SrAl₂TeSe₃ [Aem2, #39]
functional: HSE06
remark: doubtful: it includes the strain energy of another functional's geometry
energy of mixing from SrAl2Te4 and SrAl2Se4 in the P4/nbm structure: 15.60 meV/atom